At the DFT (PBEsol) level, a film with its surfaces parallel to the (100) planes of Bi1 In1 (around 12 angstroms thick, outermost bismuth swapped out for phosphorus) shows a mean NN distance of 2.809 angstrom, a thickness between the outermost atoms of 9.213 angstrom and a distance from a substituted site to the nearest host atom in the film of 2.608 angstrom.

According to DFT (LDA), As on the Se site (site 6 of 6) in Pt3 S2 Se6 Sn1 (P3m1) (site fraction 1/24) has a DOS within ~0.4 eV of EF of 0.184 states/eV per atom.